r2SCAN+rVV10 predicts that a top Hf atom (originally bonded to 6 F) carrying 4 H (the surface has 4 F fewer) on HfF₄ in amorphous form (cell area 1.39 nm²) (remark: includes a rearrangement of the surface; one site of one small amorphous model) has a QTAIM charge of the Hf atom of 2.51 e, a Σq_Bader over the ligands of -2.10 e, an outward displacement of the Hf atom of -0.61 Å, a smallest bond length linking the hafnium atom to the surface of 2.11 Å and a no. of Hf-surface bonds left of 2. r2SCAN+rVV10 predicts that a top Hf atom (originally bonded to 6 F; already out on the surface, 6.3 Å from its lattice site) carrying 3 NH2 (the surface has 3 F fewer) on fluorinated m-HfO₂(-111) with 18.3 F/nm² (surface: rebuilt, cell area: 1.31 nm²) (remark: the surface has many rebuilt forms, and lower ones may exist; the surface is metastable, as it has a lower form) has a QTAIM charge of the Hf atom of 2.70 e, a Σq_Bader over the ligands of -1.67 e, an outward displacement of the Hf atom of -0.69 Å, a smallest bond length linking the hafnium atom to the surface of 2.21 Å and a no. of Hf-surface bonds left of 1.